Simulation summary

a mean-field microkinetic model on optB88-vdW//rev-vdW-DF2 (worse than guessing on published processes) gives thermal atomic layer deposition of Ru on Ru(0001) from Ru(Me-amd)2(CO)2 and N2O, with the metal precursor dosed first (doses: 10 Pa for 2 s then 100 Pa for 10 s, with 5 s purges, Me-amd: N,N'-dimethylacetamidinate) (remark: this model missed its lab check; the model has no sink for the precursor's carbon, so any that stays limits growth; self-limited growth) a net Ru growth per cycle (300 °C) of 3.8 atoms/nm² and a net Ru growth per cycle (400 °C) of 4.6 atoms/nm². a mean-field microkinetic model on RPBE//rev-vdW-DF2 (worse than guessing on published processes) gives thermal ALD of RuSi on Ru/Si-terminated CsCl-type RuSi(110) from Ru(Me-amd)2(CO)2, then SiH4, then H2 (doses: 10 Pa for 2 s then 100 Pa for 10 s then 100 Pa for 10 s, with 5 s purges, Me-amd: N,N'-dimethylacetamidinate) (remark: this model missed its lab check; growth from the precursor alone may be false; the model has no sink for the precursor's carbon, so any that stays limits growth; saturation is unsure, as dense layers rebuild the surface; no growth of RuSi; that may be false, as this functional puts deposition too far uphill) a net Ru growth per cycle (400 °C) of 0.00 atoms/nm² and a net Si growth per cycle (400 °C) of 0.00 atoms/nm².